DFT results

hexagonal MgYbGa$_4$ [P$\bar{6}$m2], Sr atom occupying an Yb lattice site, substitution level 1/6 | r²SCAN-L (remark: doubtful: it includes the strain energy of another functional's geometry) | substitution energy E$_{sub}$ 0.9 eV
Ta3B2 [P4/mbm], Nb substituting for Ta (12-fold site), 1 in 24 | vdW-DF3-opt1 (remark: doubtful: it includes the strain energy of another functional's geometry) | substitution energy E$_{sub}$ 0.0 eV
zinc-blende HgSe [F-43m], S substituting for Se, 1 in 27 | r²SCAN+SOC (remark: doubtful: it includes the strain energy of another functional's geometry) | substitution energy E$_{sub}$ 0.1 eV
tetragonal Ti$_2$Ru [I4/mmm], Mo atom occupying a Ti lattice site, substitution level 1/18 | DFT-PBEsol | substitution energy E$_{sub}$ 0.3 eV
tetragonal CaNb$_2$Ir$_2$ [I4/mmm], Ta atom occupying a Nb lattice site, substitution level 1/10 | DFT-PBEsol | substitution energy E$_{sub}$ -0.1 eV
orthorhombic GeClBr [Pmn2$_1$], Au atom occupying a Ge lattice site, substitution level 1/8 | r²SCAN+rVV10 | substitution energy E$_{sub}$ 1.6 eV
trigonal Ca$_3$ZnAl$_3$Ge$_2$ [P31m], As atom occupying a Ge lattice site, substitution level 1/6 | DFT (LDA) (remark: doubtful: it includes the strain energy of another functional's geometry) | substitution energy E$_{sub}$ -0.6 eV
monoclinic Ca$_2$LaNbO$_6$ [Pc], Cl atom occupying an O lattice site (site 6 of 6), substitution level 1/24 | DFT-HSE06 | substitution energy E$_{sub}$ 3.3 eV